DFT results

Crystal, System, Functional, Remark, Formation energy at the most stable site (charge +1) [eV], "Formation energy at the most stable site (charge -1, counting only the hydride at -1) [eV]"
hydrogen interstitial (H_i) in amorphous InGaZnO4, "realization no. 5 of the 168-atom cell, electron chemical potential at the CBM, atomic reference ½H2", DD-PBE0, a learned potential made the glass; not checked against measurements, -0.58, 0.13